Relaxed structures from a DFT study of these cases:
- an O vacancy with added N near the interface of amorphous HfO2 on amorphous SiO2
- an O vacancy near the interface of amorphous HfO2 on amorphous SiO2

They can include metastable forms and reference structures, such as a clean host or a free molecule. Learned potentials proposed many of the starting structures, and made any amorphous part.

A periodic cell (Hf40NO149Si35, charge +4, net moment 1 μB), relaxed in HSE06:
225
Lattice="11 0 0 0 11 0 0 0 24.3671" pbc="T T T"
O 6.978 3.557 0.143
Si 7.989 2.286 0.217
Hf 8.017 7.271 0.184
Hf 3.395 10.732 0.175
O 1.228 3.222 0.568
Hf 4.404 7.536 0.803
O 1.003 8.601 0.87
O 7.069 1.175 1.05
O 9.31 2.696 1.12
Hf 10.569 4.521 1.085
O 6.281 8.024 1.327
O 1.781 0.262 1.407
O 8.732 5.697 1.467
Hf 10.932 10.498 1.55
O 8.971 8.543 1.551
Hf 7.245 9.984 1.551
O 4.093 0.901 1.825
O 3.581 9.265 1.766
Hf 2.419 2.158 1.994
O 9.029 0.005 2.097
O 0.703 5.727 2.234
O 3.439 6.675 2.373
O 4.207 3.357 2.539
Hf 5.701 1.897 2.724
Hf 1.528 7.581 2.938
O 7.36 3.033 3.015
O 5.784 10.742 2.962
O 0.072 1.153 3.074
Hf 9.195 1.827 3.133
O 0.202 9.194 3.131
O 9.813 4.055 3.222
Hf 7.938 4.951 3.203
O 1.466 3.309 3.409
Hf 3.668 10.408 3.39
Hf 9.341 8.431 3.486
Hf 4.074 5.138 3.571
O 6.024 5.6 3.568
O 7.572 9.253 3.562
O 2.603 1.024 3.872
Hf 0.439 4.836 4.237
O 10.862 6.989 4.217
O 2.751 8.646 4.272
O 8.132 0.618 4.443
O 8.338 6.771 4.361
O 2.203 5.843 4.522
O 5.478 1.588 4.722
Hf 6.492 10.285 4.931
Hf 1.107 1.765 4.954
O 9.932 2.309 5.212
O 4.03 3.91 5.297
O 4.461 10.254 5.254
O 7.608 4.519 5.417
O 4.442 6.352 5.423
O 6.013 8.294 5.51
Hf 6.519 6.336 5.583
O 9.675 9.107 5.743
O 1.393 3.672 5.928
O 10.259 5.094 5.949
O 0.226 0.227 6.01
Hf 9.806 7.022 6.043
Hf 3.966 8.39 5.963
Hf 9.143 0.456 6.147
Hf 4.469 2.224 6.336
Hf 2.85 5.196 6.409
O 2.51 1.592 6.607
Hf 8.969 3.632 6.595
O 7.191 10.759 6.752
O 8.035 6.789 6.985
O 0.483 7.548 7
O 8.251 1.893 7.178
Hf 0.27 9.561 7.207
O 2.303 9.601 7.178
O 3.221 6.992 7.415
O 5.892 2.966 7.629
O 3.491 3.745 7.857
O 4.808 9.023 7.868
O 4.697 0.735 8.001
Hf 1.653 2.829 8.016
O 10.72 3.081 7.967
O 1.345 5.201 8.032
O 5.767 5.895 8.008
O 9.759 10.64 8.098
Hf 6.721 1.085 8.326
O 8.659 4.343 8.524
Hf 1.68 7.204 8.73
Hf 3.428 10.289 8.652
Hf 7.721 6.169 8.875
O 1.823 0.874 9.12
Hf 5.062 4.128 9.207
Hf 4.831 7.483 9.175
O 0.364 8.724 9.236
Hf 10.676 4.678 9.268
O 9.726 6.507 9.262
O 7.178 10.481 9.543
O 3.026 8.501 9.613
O 8.359 1.714 9.666
O 6.884 7.74 9.713
O 3.728 5.881 9.863
Hf 9.22 10.955 9.944
O 5.859 2.298 10.131
N 1.224 0.3 10.191
O 1.362 3.562 10.16
O 6.714 4.867 10.215
O 1.005 6.196 10.439
O 0.056 0.965 10.484
Hf 7.878 3.29 10.718
O 3.927 3.662 10.95
O 9.852 3.762 10.931
Hf 10.463 7.679 10.88
O 9.081 9.163 10.854
O 4.047 10.769 10.983
O 5.06 8.414 11.057
Hf 7.035 9.26 11.152
Hf 2.585 5.125 11.413
Hf 4.372 1.767 11.532
Hf 0.361 2.706 11.793
O 9.104 6.572 11.924
O 7.735 0.051 11.991
Si 4.226 9.452 11.979
O 2.413 1.843 12.268
O 7.857 2.603 12.515
O 0.509 7.884 12.506
O 5.599 1.478 12.942
O 1.023 4.281 12.911
O 3.055 8.909 12.896
Si 7.222 1.204 13.028
O 3.438 5.956 12.959
O 7.379 8.152 12.973
O 5.517 9.757 13.003
Si 8.538 7.023 13.352
O 0.261 1.785 13.522
Si 1.81 1.396 13.765
O 1.897 10.843 13.981
Si 0.208 7.593 14.065
Si 6.219 8.676 14.062
O 9.648 4.173 14.211
O 7.776 5.907 14.21
O 5.303 7.397 14.239
Si 4.311 6.089 14.32
O 9.61 7.824 14.258
Si 2.422 9.392 14.336
Si 0.232 4.545 14.408
O 7.654 0.848 14.521
O 5.084 4.676 14.507
O 0.518 6.107 14.561
O 2.71 2.174 14.82
O 1.178 8.559 14.891
Si 8.424 4.742 15.155
O 7.036 9.403 15.224
O 3.558 9.41 15.472
O 7.204 3.8 15.667
O 3.505 6.357 15.699
O 0.677 3.813 15.752
Si 7.718 10.828 15.76
Si 5.589 3.937 15.884
O 4.891 2.493 16.125
Si 3.356 2.024 16.315
O 9.185 5.365 16.421
O 9.22 10.823 16.364
O 3.094 0.531 16.83
O 0.28 1.429 16.843
O 6.785 0.301 16.968
Si 3.409 9.972 17.007
Si 0.865 2.938 17.11
O 5.073 4.842 17.132
Si 4.229 6.236 17.163
O 2.473 2.939 17.312
O 5.35 7.377 17.397
Si 10.031 0.637 17.528
O 4.769 9.886 17.785
O 2.409 9.057 17.877
Si 8.96 5.705 17.986
O 7.663 6.591 18.131
Si 6.197 10.418 18.176
O 9.154 1.79 18.288
O 3.123 6.495 18.307
O 0.136 3.478 18.452
O 10.234 6.52 18.521
Si 6.488 7.56 18.538
O 7.055 9.079 18.481
O 10.483 10.613 18.697
O 8.698 4.342 18.8
Si 2.632 7.894 19.005
Si 9.677 3.106 19.093
O 6.057 0.327 19.473
O 1.247 7.643 19.735
Si 10.717 7.226 19.88
O 5.959 7.157 20.019
O 3.679 8.36 20.172
O 9.877 8.567 20.233
Si 9.934 10.174 20.16
O 8.474 10.784 20.437
Si 7.069 0.515 20.69
O 9.668 2.893 20.718
O 7.207 2.098 20.888
Si 4.763 7.525 21.044
O 10.553 6.165 21.103
O 10.903 10.773 21.321
O 3.999 6.224 21.641
Si 8.37 2.857 21.692
O 6.395 10.88 22.004
O 7.822 4.311 22.148
O 5.457 8.404 22.267
Si 0.409 0.262 22.749
O 0.989 1.786 22.652
O 2.579 4.064 22.725
O 5.184 4.154 22.695
Si 10.635 6.523 22.668
Si 3.867 5.097 22.81
O 0.947 7.509 22.802
Si 6.202 9.657 22.99
O 8.567 2.004 23.093
Si 6.643 4.547 23.243
O 9.35 7.324 23.163
O 1.699 10.218 23.153
Si 1.974 2.772 23.486
O 10.759 5.245 23.671
Si 1.613 8.606 23.72
O 6.659 6.058 23.775
O 3.227 8.562 23.823
O 7.534 9.268 23.849
O 10.481 10.986 24.022
O 3.112 1.803 24.139
O 3.865 5.876 24.222
O 5.316 10.227 24.251

A periodic cell (Hf40NO149Si35, charge +3), relaxed in HSE06:
225
Lattice="11 0 0 0 11 0 0 0 24.3671" pbc="T T T"
O 7.03 3.639 0.097
Hf 8.01 7.337 0.128
Si 8 2.337 0.194
Hf 3.315 10.788 0.198
O 1.219 3.306 0.524
Hf 4.334 7.628 0.795
O 0.913 8.752 0.769
O 7.021 1.246 0.979
O 9.312 2.738 1.114
Hf 10.582 4.577 1.125
O 6.229 8.032 1.219
O 1.67 0.398 1.331
O 8.699 5.783 1.465
O 8.948 8.649 1.464
Hf 7.214 10.037 1.482
Hf 10.866 10.518 1.516
O 4.046 0.944 1.819
O 3.493 9.355 1.819
O 8.955 0.08 2.049
Hf 2.39 2.24 1.966
O 0.633 5.855 2.262
O 3.403 6.76 2.371
O 4.16 3.45 2.484
Hf 5.672 1.973 2.621
O 7.333 3.075 2.985
O 5.786 10.809 2.961
Hf 9.158 1.848 3.138
Hf 1.536 7.651 3.081
O 0.148 9.181 3.081
O 10.989 1.092 3.164
O 9.758 4.117 3.243
Hf 7.905 5.013 3.168
O 1.319 3.35 3.284
Hf 9.268 8.39 3.446
O 7.445 9.157 3.377
Hf 3.7 10.496 3.454
Hf 4.041 5.231 3.552
O 5.989 5.621 3.605
O 2.553 1.082 3.838
Hf 0.373 4.934 4.265
O 8.309 6.727 4.348
O 10.874 7.096 4.343
O 8.107 0.619 4.445
O 2.785 8.736 4.368
O 2.169 5.95 4.489
O 5.395 1.709 4.582
Hf 1.058 1.855 4.936
Hf 6.575 10.179 4.869
O 9.923 2.31 5.192
O 3.995 3.983 5.243
O 4.556 10.301 5.31
O 4.398 6.405 5.445
O 9.231 9.178 5.423
O 7.549 4.471 5.487
Hf 6.487 6.296 5.648
O 6.04 8.277 5.582
O 1.333 3.794 5.717
O 10.173 5.241 5.98
O 0.242 0.247 6.135
Hf 9.164 0.352 6.128
Hf 9.794 7.261 6.121
Hf 3.997 8.44 6.075
Hf 4.463 2.337 6.171
Hf 2.765 5.205 6.421
O 2.576 1.648 6.487
Hf 9.008 3.637 6.521
O 7.146 10.757 6.735
O 8.031 6.824 7.013
O 8.351 1.864 7.179
O 0.252 8.079 7.169
O 2.433 9.372 7.378
O 3.289 6.945 7.512
O 5.848 2.797 7.598
O 3.38 3.778 7.81
O 1.213 5.511 7.827
Hf 0.52 10.07 7.768
O 5.82 5.801 7.941
O 0.065 2.97 7.971
O 4.852 9.007 8.046
O 9.64 10.682 8.225
Hf 6.843 1.004 8.277
Hf 1.865 2.363 8.293
O 4.597 0.758 8.387
O 8.865 4.277 8.497
Hf 1.61 7.349 8.629
Hf 7.779 6.051 8.832
O 1.764 0.407 8.85
Hf 3.419 10.094 9.008
Hf 4.958 3.956 9.223
Hf 10.891 4.658 9.162
Hf 4.848 7.309 9.198
O 9.793 6.478 9.251
N 4.295 1.718 9.383
O 0.485 8.865 9.562
O 7.041 10.413 9.591
O 8.173 1.717 9.72
O 6.888 7.546 9.758
O 3.054 8.271 9.781
O 3.89 5.656 9.922
O 5.573 1.97 10.021
O 6.761 4.606 10.088
O 1.53 3.448 10.151
Hf 9.173 10.968 10.194
O 1.102 6.145 10.352
Hf 8.177 3.362 10.742
O 9.048 9.027 10.839
O 10.655 0.935 10.935
O 10.073 3.835 10.916
Hf 10.491 7.59 10.909
Hf 7.025 9.125 11.103
O 3.957 10.555 11.127
O 3.992 3.561 11.188
O 5.072 8.234 11.151
Hf 2.619 5.064 11.486
Hf 4.203 1.611 11.656
Hf 0.419 2.517 11.769
O 9.086 6.439 11.911
O 7.797 10.956 11.979
Si 4.237 9.255 12.101
O 2.309 1.589 12.362
O 7.889 2.539 12.456
O 0.544 7.675 12.553
O 5.645 1.356 12.882
O 1.117 4.218 12.904
Si 7.26 1.137 12.977
O 3.482 5.945 13.007
O 7.403 8.062 12.984
O 3.022 8.826 13.017
O 5.527 9.656 13.069
Si 8.539 6.905 13.338
O 0.241 1.907 13.674
Si 1.687 1.26 13.895
Si 0.217 7.41 14.109
Si 6.287 8.599 14.092
O 1.572 10.692 14.059
O 9.659 4.087 14.226
O 7.765 5.795 14.197
O 5.351 7.344 14.334
O 9.619 7.672 14.262
Si 0.272 4.383 14.374
Si 4.345 6.046 14.372
Si 2.304 9.318 14.405
O 7.692 0.8 14.48
O 5.103 4.623 14.555
O 0.527 5.942 14.625
O 2.764 1.9 14.88
O 1.16 8.369 14.976
Si 8.45 4.673 15.165
O 7.122 9.346 15.228
O 3.459 9.491 15.499
O 7.236 3.734 15.708
Si 7.779 10.791 15.725
O 0.705 3.691 15.752
O 3.542 6.308 15.756
Si 5.622 3.876 15.918
O 4.934 2.424 16.135
O 9.285 10.797 16.318
Si 3.413 1.945 16.38
O 9.183 5.351 16.422
O 6.852 0.254 16.945
O 0.372 1.338 16.883
O 3.185 0.523 17.074
Si 0.92 2.868 17.122
Si 3.43 9.946 17.062
O 5.093 4.756 17.179
Si 4.277 6.167 17.211
O 2.529 2.93 17.304
O 5.43 7.272 17.431
Si 10.076 0.577 17.515
O 4.861 9.741 17.677
O 2.434 9.026 17.923
Si 9.009 5.66 17.997
Si 6.245 10.348 18.126
O 7.725 6.536 18.245
O 9.2 1.741 18.254
O 3.178 6.46 18.356
O 0.193 3.406 18.464
O 10.29 6.471 18.527
O 7.124 9.032 18.465
Si 6.544 7.519 18.578
O 10.461 10.539 18.689
O 8.756 4.28 18.782
Si 2.659 7.855 19.036
Si 9.724 3.043 19.081
O 6.043 0.264 19.414
O 1.278 7.588 19.761
Si 10.743 7.186 19.893
O 5.994 7.186 20.066
O 3.7 8.373 20.178
O 9.911 8.532 20.25
Si 9.912 10.14 20.163
O 8.427 10.701 20.431
Si 7.035 0.472 20.648
O 9.69 2.823 20.7
O 7.223 2.052 20.818
O 10.558 6.139 21.124
Si 4.774 7.543 21.064
O 10.855 10.827 21.293
Si 8.367 2.819 21.644
O 4.002 6.238 21.628
O 7.812 4.282 22.039
O 6.303 10.904 21.962
O 5.406 8.43 22.297
O 0.966 1.856 22.617
Si 0.374 0.333 22.717
O 2.584 4.122 22.712
O 5.193 4.177 22.689
Si 10.638 6.571 22.674
Si 3.885 5.131 22.814
O 0.96 7.55 22.754
Si 6.134 9.707 22.986
O 8.552 2.013 23.066
O 9.367 7.415 23.125
O 1.677 10.301 23.073
Si 6.678 4.579 23.166
Si 1.962 2.828 23.458
O 6.743 6.102 23.619
O 10.739 5.324 23.714
Si 1.558 8.701 23.659
O 3.171 8.651 23.824
O 7.494 9.336 23.795
O 10.441 0.054 23.981
O 3.103 1.861 24.108
O 3.906 5.937 24.214
O 5.259 10.275 24.254

A periodic cell (Hf40NO149Si35, charge +3), relaxed in HSE06:
225
Lattice="11 0 0 0 11 0 0 0 24.3671" pbc="T T T"
O 6.997 3.555 0.143
Si 8.019 2.291 0.22
Hf 8.007 7.28 0.22
Hf 3.357 10.777 0.166
O 1.235 3.272 0.545
Hf 4.379 7.617 0.767
O 0.956 8.692 0.833
O 7.076 1.183 1.032
O 9.327 2.691 1.137
Hf 10.561 4.547 1.105
O 1.733 0.366 1.345
O 6.258 8.042 1.323
O 8.714 5.707 1.493
Hf 10.925 10.536 1.544
O 8.95 8.55 1.584
Hf 7.242 9.994 1.577
O 4.086 0.936 1.802
O 3.526 9.331 1.771
Hf 2.432 2.221 1.971
O 9.012 0.01 2.122
O 0.683 5.779 2.215
O 3.437 6.756 2.336
O 4.214 3.43 2.477
Hf 5.705 1.948 2.646
O 7.362 3.067 3.017
Hf 1.543 7.621 2.987
O 5.785 10.773 2.962
O 0.04 1.132 3.124
O 0.216 9.23 3.125
Hf 9.188 1.836 3.174
O 9.809 4.074 3.239
O 1.421 3.325 3.346
Hf 7.944 4.989 3.263
Hf 3.685 10.458 3.412
Hf 4.096 5.227 3.518
Hf 9.349 8.487 3.523
O 6.036 5.654 3.607
O 7.543 9.253 3.577
O 2.584 1.058 3.83
Hf 0.446 4.872 4.221
O 10.867 7.04 4.225
O 2.768 8.709 4.312
O 2.201 5.92 4.431
O 8.348 6.811 4.39
O 8.146 0.615 4.49
O 5.469 1.658 4.625
Hf 6.501 10.312 4.949
Hf 1.099 1.801 4.959
O 9.935 2.315 5.222
O 4.046 4.006 5.198
O 4.472 10.328 5.296
O 4.408 6.447 5.414
O 7.618 4.548 5.468
O 6.011 8.344 5.601
Hf 6.489 6.363 5.673
O 1.407 3.751 5.828
O 9.658 9.154 5.753
O 10.269 5.13 5.933
Hf 3.964 8.471 6.043
O 0.247 0.275 6.09
Hf 9.799 7.05 6.052
Hf 9.151 0.471 6.218
Hf 4.482 2.361 6.197
Hf 2.818 5.272 6.365
O 2.594 1.69 6.492
Hf 9.027 3.64 6.606
O 7.111 10.828 6.788
O 8.053 6.844 7.008
O 0.456 7.586 7.022
O 8.262 1.926 7.205
Hf 0.238 9.596 7.29
O 2.268 9.595 7.307
O 3.202 7.014 7.44
O 5.825 2.863 7.616
O 3.547 3.912 7.708
O 5.815 5.915 7.91
O 10.842 3.041 7.952
O 1.35 5.209 8.017
O 4.747 9.037 7.995
Hf 1.824 2.817 8.068
O 9.715 10.647 8.159
O 4.479 0.775 8.312
Hf 6.746 1.111 8.409
O 8.71 4.321 8.519
Hf 1.623 7.153 8.729
Hf 7.756 6.149 8.869
Hf 3.307 10.103 8.927
O 2.291 0.993 9.082
N 3.622 1.579 9.186
O 9.777 6.474 9.248
Hf 4.826 7.374 9.203
Hf 5.008 4.049 9.255
Hf 10.719 4.603 9.293
O 0.405 8.758 9.297
O 6.938 10.492 9.622
O 8.324 1.683 9.656
O 6.86 7.681 9.707
O 2.987 8.3 9.739
O 3.78 5.754 9.865
O 5.925 2.334 10.129
O 1.411 3.499 10.147
O 6.705 4.845 10.147
Hf 9.262 10.973 10.116
O 1.013 6.144 10.461
Hf 7.887 3.275 10.724
O 9.014 9.05 10.763
O 10.812 0.788 10.868
O 9.886 3.68 10.919
Hf 10.46 7.651 10.892
O 3.958 3.639 11.078
O 5.046 8.266 11.126
Hf 7.003 9.209 11.116
O 3.914 10.563 11.068
Hf 4.275 1.663 11.4
Hf 2.553 5.043 11.495
Hf 0.378 2.459 11.713
O 9.125 6.502 11.928
O 7.852 10.979 11.976
Si 4.218 9.299 12.069
O 2.404 1.709 12.279
O 7.82 2.559 12.503
O 0.485 7.905 12.524
O 5.6 1.298 12.748
O 1.062 4.211 12.861
Si 7.209 1.129 12.955
O 3.442 5.922 13.002
O 7.396 8.089 12.975
O 3.061 8.797 13.025
O 5.531 9.675 13.03
Si 8.545 6.956 13.35
O 0.304 1.839 13.604
Si 1.818 1.346 13.804
O 1.839 10.784 14.046
Si 0.201 7.536 14.071
Si 6.259 8.608 14.073
O 9.652 4.113 14.22
O 7.776 5.838 14.2
Si 0.256 4.456 14.33
O 5.33 7.345 14.291
O 9.603 7.746 14.281
Si 4.319 6.052 14.354
Si 2.384 9.341 14.415
O 7.579 0.799 14.478
O 0.523 6.031 14.486
O 5.092 4.641 14.558
O 2.778 2.09 14.836
O 1.15 8.479 14.952
Si 8.446 4.7 15.16
O 7.065 9.347 15.237
O 3.512 9.393 15.559
O 0.707 3.795 15.723
O 7.227 3.775 15.716
O 3.516 6.33 15.738
Si 7.688 10.808 15.731
Si 5.612 3.918 15.931
O 4.913 2.478 16.193
Si 3.377 2.004 16.348
O 9.187 10.848 16.346
O 9.196 5.365 16.419
O 0.274 1.424 16.836
O 6.735 0.275 16.931
O 3.113 0.533 16.927
Si 0.868 2.935 17.083
Si 3.391 9.967 17.081
O 5.102 4.835 17.178
Si 4.256 6.228 17.191
O 2.473 2.936 17.31
O 5.381 7.369 17.405
Si 10.011 0.648 17.507
O 4.754 9.845 17.856
Si 8.982 5.713 17.979
O 2.38 9.067 17.958
O 7.699 6.615 18.152
Si 6.189 10.416 18.171
O 9.139 1.801 18.275
O 3.162 6.506 18.345
O 0.131 3.478 18.427
O 10.26 6.518 18.527
Si 6.514 7.576 18.543
O 7.075 9.097 18.479
O 10.456 10.621 18.679
O 8.704 4.355 18.8
Si 9.677 3.112 19.077
Si 2.641 7.886 19.054
O 6.07 0.352 19.453
O 1.268 7.59 19.791
Si 10.723 7.221 19.894
O 5.984 7.194 20.031
Si 9.928 10.188 20.15
O 3.685 8.372 20.215
O 9.906 8.581 20.23
O 8.46 10.771 20.443
Si 7.061 0.512 20.689
O 9.666 2.894 20.703
O 7.206 2.091 20.907
O 10.509 6.176 21.123
Si 4.785 7.534 21.061
O 10.882 10.825 21.303
O 4.03 6.216 21.625
Si 8.376 2.861 21.688
O 6.37 10.867 21.992
O 7.816 4.312 22.138
O 5.462 8.388 22.309
O 0.966 1.835 22.642
Si 0.379 0.312 22.739
O 2.577 4.105 22.711
O 5.183 4.156 22.728
Si 10.602 6.553 22.684
Si 3.877 5.118 22.815
O 0.915 7.543 22.795
Si 6.193 9.666 23.01
O 8.595 2.021 23.091
O 1.671 10.271 23.115
O 9.324 7.363 23.181
Si 6.652 4.549 23.25
Si 1.968 2.811 23.467
O 10.726 5.276 23.686
Si 1.568 8.666 23.694
O 6.679 6.057 23.776
O 3.183 8.618 23.801
O 7.524 9.297 23.873
O 10.451 0.026 24.01
O 3.122 1.843 24.095
O 3.873 5.93 24.208
O 5.277 10.227 24.249

A periodic cell (Hf40NO149Si35, charge +2, net moment 1 μB), relaxed in HSE06:
225
Lattice="11 0 0 0 11 0 0 0 24.3671" pbc="T T T"
O 7.031 3.664 0.091
Si 8.012 2.371 0.185
Hf 8.058 7.347 0.153
Hf 3.348 10.756 0.2
O 1.211 3.277 0.575
O 0.84 8.715 0.573
Hf 4.369 7.599 0.874
O 7.066 1.25 0.959
O 9.322 2.81 1.086
Hf 10.611 4.627 1.137
O 6.275 8.033 1.25
O 1.678 0.253 1.289
O 9.047 8.697 1.434
Hf 10.863 10.38 1.356
O 8.76 5.814 1.504
Hf 7.291 10.067 1.483
O 4.032 0.894 1.849
O 3.487 9.277 1.844
O 9.063 0.125 1.998
Hf 2.28 2.1 2.026
O 0.692 5.83 2.329
O 4.208 3.378 2.512
O 3.463 6.702 2.46
Hf 5.694 1.944 2.675
O 0.198 1.422 2.929
O 5.853 10.795 2.93
O 7.404 3.023 2.977
O 0.238 9.115 3.006
Hf 9.268 1.879 3.083
O 9.855 4.115 3.248
Hf 7.944 4.955 3.208
Hf 1.64 7.601 3.194
Hf 9.369 8.327 3.439
O 7.584 9.184 3.351
O 1.591 3.446 3.466
Hf 3.753 10.44 3.459
Hf 4.059 5.085 3.617
O 6.019 5.549 3.595
O 2.577 0.981 3.856
O 8.373 6.703 4.347
O 8.205 0.615 4.375
Hf 0.428 4.94 4.351
O 10.943 7.069 4.409
O 2.793 8.728 4.436
O 5.433 1.689 4.638
O 2.229 5.935 4.604
Hf 1.161 1.915 4.917
Hf 6.674 10.166 4.852
O 10.028 2.317 5.196
O 4.677 10.216 5.226
O 4.017 3.953 5.327
O 7.652 4.461 5.414
O 9.364 9.102 5.387
O 6.166 8.24 5.455
Hf 6.586 6.288 5.604
O 4.519 6.355 5.559
O 0.339 0.136 5.692
O 1.374 3.789 5.961
O 10.221 5.252 6.035
Hf 9.245 0.38 6.065
Hf 4.131 8.4 6.093
Hf 9.829 7.247 6.197
Hf 4.53 2.241 6.318
O 2.54 1.666 6.483
Hf 2.865 5.228 6.523
Hf 9.05 3.615 6.593
O 7.328 10.665 6.721
O 8.038 6.773 7.058
O 0.459 7.992 7.149
O 8.374 1.831 7.157
Hf 0.85 10.006 7.219
O 2.796 9.709 7.294
O 3.146 7.037 7.452
O 4.828 0.656 7.677
O 5.978 2.882 7.674
O 9.972 10.567 7.843
O 3.529 3.726 7.897
O 5.068 8.728 7.914
O 10.798 3.109 7.956
Hf 1.718 2.7 8.088
O 1.321 5.388 8.066
Hf 6.793 0.959 8.248
O 5.785 5.773 8.163
O 8.723 4.28 8.51
N 1.323 0.658 8.631
Hf 1.652 7.353 8.803
Hf 4.076 10.245 8.898
Hf 7.734 6.05 8.952
O 2.533 0.888 9.151
Hf 5.107 4.011 9.288
Hf 10.733 4.677 9.264
O 9.757 6.519 9.253
Hf 4.865 7.335 9.361
O 3.123 8.471 9.648
O 0.376 8.959 9.568
O 6.141 10.409 9.557
O 8.397 1.129 9.688
Hf 9.996 10.745 9.819
O 6.884 7.586 9.867
O 3.756 5.769 9.953
O 5.851 2.157 10.149
O 1.369 3.554 10.167
O 6.85 4.609 10.238
O 1.009 6.261 10.504
Hf 7.969 2.929 10.598
O 9.001 9.253 10.71
O 9.846 3.651 10.868
Hf 10.39 7.673 10.927
O 10.973 0.84 11.023
O 3.924 3.59 11.012
Hf 6.991 9.351 11.044
O 5.043 8.398 11.249
O 3.954 10.719 11.183
Hf 2.543 5.064 11.474
Hf 4.343 1.725 11.618
Hf 0.348 2.579 11.789
O 8.963 6.65 11.924
O 7.276 10.956 12.141
Si 4.141 9.402 12.164
O 2.404 1.839 12.355
O 7.882 2.46 12.454
O 0.344 7.942 12.58
O 1.005 4.333 12.893
O 3.436 5.926 13
O 7.235 8.223 12.986
O 2.873 8.843 12.961
Si 7.075 1.219 13.115
O 5.502 1.675 13.118
O 5.212 9.785 13.349
Si 8.378 7.074 13.351
O 0.289 1.968 13.686
Si 1.79 1.431 13.851
O 1.768 10.864 14.045
Si 0.05 7.605 14.126
Si 6.124 8.701 14.143
O 9.6 4.169 14.226
O 7.687 5.893 14.186
O 9.45 7.825 14.307
Si 0.198 4.534 14.366
Si 4.283 6.067 14.371
O 5.294 7.356 14.368
Si 2.254 9.392 14.382
O 7.585 0.893 14.592
O 5.037 4.644 14.579
O 0.401 6.115 14.567
O 2.769 2.13 14.894
O 0.999 8.585 14.966
Si 8.383 4.768 15.141
O 7.015 9.403 15.286
O 3.384 9.408 15.526
O 7.19 3.817 15.71
O 0.683 3.865 15.746
O 3.452 6.321 15.748
Si 7.704 10.827 15.782
Si 5.577 3.929 15.945
O 4.914 2.477 16.244
O 9.239 10.838 16.306
Si 3.37 2.023 16.395
O 9.131 5.432 16.402
O 0.294 1.455 16.825
O 3.081 0.554 16.965
Si 3.36 9.981 17.044
O 6.851 0.294 17.054
Si 0.866 2.974 17.083
O 5.054 4.838 17.193
Si 4.192 6.221 17.199
O 2.467 2.978 17.337
O 5.31 7.363 17.437
Si 10.033 0.654 17.474
O 4.787 9.859 17.694
Si 8.928 5.719 17.973
O 2.384 9.089 17.961
O 9.157 1.802 18.24
O 7.619 6.572 18.178
Si 6.179 10.392 18.195
O 3.093 6.495 18.349
O 0.128 3.505 18.426
O 10.191 6.545 18.521
O 7.019 9.053 18.54
Si 6.445 7.54 18.576
O 10.446 10.606 18.636
O 8.685 4.339 18.765
Si 2.603 7.893 19.042
Si 9.674 3.112 19.052
O 5.986 0.284 19.503
O 1.214 7.62 19.748
Si 10.677 7.236 19.886
O 5.915 7.135 20.054
Si 9.917 10.208 20.116
O 3.65 8.38 20.197
O 9.874 8.602 20.233
O 8.443 10.788 20.412
Si 7.038 0.519 20.683
O 9.673 2.884 20.671
O 7.208 2.103 20.832
O 10.49 6.176 21.106
Si 4.735 7.555 21.075
O 10.918 10.879 21.204
Si 8.37 2.867 21.639
O 3.959 6.275 21.69
O 7.825 4.33 22.04
O 6.372 10.945 22.027
O 5.427 8.473 22.25
Si 0.45 0.337 22.639
O 1.014 1.872 22.604
O 1.04 7.524 22.625
O 5.21 4.221 22.677
Si 10.681 6.588 22.657
O 2.605 4.12 22.779
Si 3.89 5.146 22.859
Si 6.164 9.708 22.998
O 1.754 10.292 22.974
O 8.571 2.058 23.055
Si 6.692 4.617 23.168
O 9.435 7.44 23.164
Si 1.978 2.82 23.511
Si 1.615 8.682 23.545
O 6.775 6.138 23.626
O 10.809 5.352 23.71
O 3.21 8.621 23.841
O 7.525 9.321 23.799
O 10.479 0.041 23.869
O 3.093 1.823 24.151
O 3.936 5.925 24.269
O 5.294 10.255 24.276
